Simulation summary

hexagonal CrSi (P6₃/mmc), AFM, alternating (112̄0) planes by DFT-r2SCAN => density of states within about 0.4 eV of the Fermi level 0.586 states/eV per atom, largest spin moment on one atom 2.376 μB
V4Ni4SnSi3 (P-43m), -1.6% uniaxial strain along [111] by DFT-PBE => density of states within about 0.4 eV of the Fermi level 0.921 states/eV per atom, spin polarisation near the Fermi level 72.77 %, largest spin moment on one atom 1.194 μB, energy relative to the unstrained cell 2.374 meV/atom, uniaxial stress, positive in tension -3.189 GPa
tetragonal Nb₂IrCo (P4/mmm) by DFT-r2SCAN => density of states within about 0.4 eV of the Fermi level 0.962 states/eV per atom
trigonal Zn₆O₄SeS (P3̄m1) by RPBE => density of states within about 0.4 eV of the Fermi level 0.091 states/eV per atom